First-principles data

r2SCAN predicts that a neutral iron antisite on the iridium site (Fe_Ir) (next to 2 Fe, 8 Ir and 2 Mo) in MoFeIr₆ (P4/mmm) (32-atom cell) (remark: not the ground state) has a N(E) within ~0.4 eV of E_F of 0.697 states/eV per atom, an electron spin polarization in an energy window around E_F of 11.18 %, a net μ_spin per cell of 18.55 μ_B and a highest spin moment of any atom of 3.378 μ_B.
r2SCAN gives BaMgZn₂ (R3̄m) a N(E) within ~0.4 eV of E_F of 0.675 states/eV per atom.
r2SCAN+D3(BJ) predicts that bismuth-site strontium (Sr_Bi) (site 3 of 3) in tsumoite (bismuth monotelluride) (1 in 18) (remark: doubtful: the moment doesn't fit the electron count, so bands are partly filled on this k-mesh) has a theoretical energy gap between occupied and unoccupied states of 0.000 eV.
HSE06 predicts that ordered Sn₀.₇₅Si₀.₂₅Se₂ (C222) (remark: doubtful: it includes the strain energy of another functional's geometry) has a heat of formation of -0.12 eV per atom.
PBEsol gives a (100) film of TiVAl2 (about 8 Å thick ({110} on the underlying tetragonal axes)) a WF of 4.26 eV.
HSE06 predicts that HgZn₂STeSe (Cm) has a theoretical band-gap energy of 0.62 eV.
OFR2 gives Mg₃Y₄Co₂ (P2/m) (remark: doubtful: it includes the strain energy of another functional's geometry) a heat of formation of -0.14 eV per atom.
LDA predicts that ScSbS3 (P21/m) has an average volume per atom of 21.9 Å^3/atom.
SOGGA gives DyCoIn5 (P4/mmm) a N(E) within ~0.4 eV of E_F of 0.998 states/eV per atom, an electron spin polarization in an energy window around E_F of -59.82 % and a highest spin moment of any atom of 4.579 μ_B.
HSE06 gives tin-site silicon (Si_Sn) in VPd₉Sn₂ (P4/mmm) (1 in 4) a N(E) within ~0.4 eV of E_F of 0.255 states/eV per atom, an electron spin polarization in an energy window around E_F of 9.90 % and a highest spin moment of any atom of 1.957 μ_B.
HSE06 gives InTaO₃ (C2/m) a theoretical band-gap energy of 2.23 eV.
r2SCAN predicts that Zr₃NbCu₂ (P4/mmm) has a unit-cell edge length a of 3.272 Å and a lattice constant c of 10.31 Å.
HSE06 gives an Y₄ScSb₅(100) slab (I4/m) (4.8 Å film) a VBM depth below vacuum of 4.53 eV.
PBEsol predicts that a neutral Ta vacancy (next to 2 Ir and 6 Mo) in Ta4Mo3Ir (Pmmm) (32-atom cell) has a N(E) within ~0.4 eV of E_F of 0.670 states/eV per atom.
r2SCAN predicts that Co₄Ni₃ (P6₃/m) has a unit-cell edge length a of 6.550 Å, a lattice constant c of 3.989 Å, a density ρ of 9.226 g cm⁻³, a ⟨d_NN⟩ of 2.449 Å and a closest atom–atom distance of 2.448 Å.
PET-OMat-S+D3(BJ) (machine-learned potential) predicts that a NbIrCuAl(110) slab (F4̄3m) (6.5 Å film) has an E_surf of 2.48 J/m2.
HSE06 gives a VHf₂NbC₄(010) slab (C2/m) (6.3 Å film) a theoretical band-gap energy of 0.00 eV.
PBEsol gives LaSc₂Ni (P4/mmm) (remark: without LO-TO splitting) a top zone-centre optical mode of 236 cm-1.
PBEsol gives SrGaSiH (P3m1) a heat of formation of -0.45 eV per atom.
r2SCAN+rVV10 predicts that Zr₄Al (I4/m) has a N(E) within ~0.2 eV of E_F of 1.191 states/eV per atom.
DD-r2SCANH gives MgSc6SnN8 (P-42m) a theoretical largest eigenvalue gap in the neighborhood of the Fermi level of 3.487 eV and a theoretical energy gap between occupied and unoccupied states of 3.487 eV.
HSE06 gives molybdenum(IV) telluride (P6̄m2) a theoretical largest eigenvalue gap in the neighborhood of the Fermi level of 1.328 eV and a theoretical energy gap between occupied and unoccupied states of 1.328 eV. As measured, MoTe2 (phase not stated) has a band gap of 1.0 eV (layer-type structure).
r2SCAN gives the (100) surface of Y2Pt2In (P4/mbm) (7.7 Å film) a WF of 3.30 eV.
HSE06 predicts that neutral copper in an interstitial position (Cuᵢ) in MnSn₄Te₅ (I4) (30-atom cell) (remark: not the ground state; doubtful: the moment doesn't fit the electron count, so bands are partly filled on this k-mesh) has a theoretical energy gap between occupied and unoccupied states of 0.000 eV, a net μ_spin per cell of 15.5 μ_B and a highest spin moment of any atom of 4.639 μ_B.
PBEsol gives the (100) surface of Ho2SbO2 (I4/mmm) (3.8 Å film) an E_surf of 0.86 J/m2.
HSE06 gives La₂Cu₂GeSn (P6̄m2) (remark: doubtful) a N(E) within ~0.2 eV of E_F of 0.230 states/eV per atom.
HSE06 gives Ca₃PBrCl₂ (P4/mmm) a bulk modulus of 41 GPa.
HSE06 gives tantalum-site zirconium (Zr_Ta) in tantalum monophosphide (I4₁md) (1 in 18) a theoretical energy gap between occupied and unoccupied states of 0.000 eV.
r2SCAN predicts that chromium-site vanadium in CaLa₂CrO₆ (R3̄) (1 in 4) has a unit-cell edge length a of 5.806 Å, a lattice constant c of 13.57 Å, a mean dopant–neighbour distance over the 6 closest atoms of 1.882 Å and a ΔV_atom/V_atom of 0.631 %.
PBEsol gives CdHg4SeTe4 (Imm2) a lowest zone-centre optic mode frequency (negative when imaginary) of 17.49 cm-1.
TM predicts that NbMo₂Se₆ (Cm) (remark: doubtful: it includes the strain energy of another functional's geometry) has a heat of formation of -0.79 eV per atom.
HSE12s predicts that an YZnRhGe₂(100) slab (I4̄m2) (6.0 Å film) has a theoretical band-gap energy of 0.00 eV.